ordered GaSe0.5S0.5, atomically thin sheet
functional: HSE
calculated direct band gap: 3.304 eV

SnS2, atomically thin sheet
functional: GGA-PBE
calculated direct band gap: 1.837 eV

PtSe2, sheet, two layers, parallel, Se over a deeper Se
functional: PBE+rVV10L
calculated direct band gap: 0.773 eV

ScSbSe2Te, atomically thin sheet
functional: HSE03
calculated direct band gap: 0.892 eV

In2S3, sheet
functional: PBE+D3
calculated direct band gap: 1.278 eV

SbBiSeTe2, sheet, two layers, turned 180°, Te over Te
functional: PBE+D3(BJ)
calculated direct band gap: 0.755 eV

InS, sheet, two layers, parallel, S over In
functional: HSE06@PBE
calculated direct band gap: 2.121 eV

Bi2Te2Se, atomically thin sheet, two monolayers in the same orientation, tellurium above selenium
functional: HSE
calculated direct band gap: 0.870 eV

GaSe, atomically thin sheet, bilayer, parallel stacking, Se above a hollow site
functional: r²SCAN+D3(BJ)
calculated direct band gap: 1.971 eV

Bi2Te3, atomically thin sheet
functional: HSEsol
calculated direct band gap: 1.735 eV

HfSe2, atomically thin sheet, bilayer, parallel stacking, Se over Se
functional: r²SCAN
calculated direct band gap: 1.748 eV

PbI2, sheet, two layers, parallel, I over Pb
functional: revPBE+D3
calculated direct band gap: 2.585 eV